Simulation summary

compound	space group	case	method	energy in LDA above the mixture of its competing phases [meV per atom]
BaLi₂Cl₄	I4̄2m	compare: mixture	LDA against the same mixture	161